DFT results

Sc2Co2MnCuGe4 (space group C222, no. 21) by SCAN -> magnetic moment 0.63 μB/atom
NiWO4 (nickel(II) tungstate) (space group P2/c, no. 13) by DFT-r2SCAN (remark: not the ground state) -> magnetic moment 0.33 μB/atom